{"compound": "hydroxylated α-Al2O3(0001), with 15.3 bridging OH per nm²", "system": "F atom (bonded to 2 Al of the surface) of reacted SnF4 (split into F3HOSn (with OH from the slab, on O) and F (on Al)), coverage 0.73 per nm²", "method": "r2SCAN+rVV10", "remark": "other products may be lower", "shortest F(adsorbate)–Al(surface) bond length [angstrom]": 1.77, "d_max(F–Al) to the surface [angstrom]": 1.96, "vertical position with respect to the top non-H surface atom prior to adsorption [angstrom]": -0.1}
{"compound": "pristine NiAl (110) facet", "system": "F atom (bonded to 2 Al of the surface) of reacted SF4 (split into S (on Al and Ni), 2 × F (on Al and Ni) and 2 × F (on Al)), areal coverage of 1.08 per square nanometer", "method": "r2SCAN+rVV10", "remark": "other products may be lower", "shortest F(adsorbate)–Al(surface) bond length [angstrom]": 1.82, "d_max(F–Al) to the surface [angstrom]": 1.94, "vertical position with respect to the top non-H surface atom prior to adsorption [angstrom]": 1.5}